Calculated properties

Task: estimate the r2SCAN on HSE06 geometries result for Re_{Ga} in β-Ga2O3 (charge +1, spin 3/2, on the Ga site with 6 O at a mean 2.00 Å, about Cs symmetry, nucleus: Re with 6 O at 2.00 to 2.06 Å, part of the defect and with the most spin) (remark: transition-metal guests' couplings missed their lab check; the orbital term is left out, and may be large).
Answer: anisotropic ¹⁸⁷Re hyperfine constant b (A∥ = a + 2b) 5.01 MHz